Computed values

Task: estimate the r2SCAN+D4 result for tetragonal Al2 Mg1 Si1 Zn1 (I4mm, tetragonal) (ε_[110] = +3%, uniaxial).
Answer: density of states within about 0.2 eV of the Fermi energy 0.300 states/eV per atom, strain energy 3.349 meV atom⁻¹ and uniaxial tensile stress (negative in compression) 2.071 GPa

Task: estimate the DFT (r2SCAN) result for orthorhombic Ca1 Cu1 P2 Sr1 (Cmc2_1, orthorhombic).
Answer: ΔE_f -1.0 eV atom⁻¹

Q: What does DFT (r2SCAN) give for tetragonal Ge2 Mo1 Zr2 (P4/mbm, tetragonal) (+1% (100) biaxial strain) (remark: doubtful: the k-mesh, or the interpolation on it, may be too coarse)?
A: The density of states within about 0.2 eV of the Fermi energy is 0.269 states/eV per atom.

Task: estimate the Stillinger-Weber (force field) result for tetragonal Hg2 Se2 Te1 Zn1 (I-4m2, tetragonal).
Answer: elastic stiffness coefficient c44 20.48 GPa, Poisson's ratio (Hill) 0.351, longitudinal wave velocity of the polycrystalline aggregate 3.121 km/s, S-wave velocity of the polycrystalline material 1.497 km/s and Debye temperature from elastic wave velocities 165.4 K

Q: What does DFT-PBEsol give for rhombohedral C2 Ni1 O6 Pb1 (R-3m, rhombohedral) (at 7.5 gigapascals)?
A: The hole eff. mass (directional harmonic avg.) is 2.901 m_0 and the maximum spin magnetic moment on a single atom is 1.581 μB.

Task: estimate the r2SCAN+SOC result for hexagonal N4 Ti3 Y1 (P6_3/mmc, hexagonal).
Answer: calculated band gap E_g 0.0 eV

Task: estimate the DFT-PBEsol result for trigonal Mn3 Se2 Sn3 Te4 (P3m1, trigonal).
Answer: crystal density 5.005 g/cm3, average nearest-neighbour interatomic distance 2.702 Å, a-axis lattice constant 4.169 Å, cell parameter along the c axis 26.21 Å and average Sn-site bond length (4 nearest neighbors) 3.017 Å

Task: estimate the r2SCAN+D3(BJ) result for O2IF (Cc) (remark: doubtful).
Answer: CBM effective mass 0.90 m_0